DFT results

| Crystal | Space group | Functional | Remark | Result |
|---|---|---|---|---|
| Ti₃S₃Se₂Te | P3m1, no. 156 | SevenNet-l3i5 (machine-learned potential) | doubtful: it includes the strain energy of another functional's geometry | formation energy from the elements -1.14 eV/atom |
| NaKC₂N₂ | Pmc2₁, no. 26 | DFT-PBEsol | - | εs 3.0 |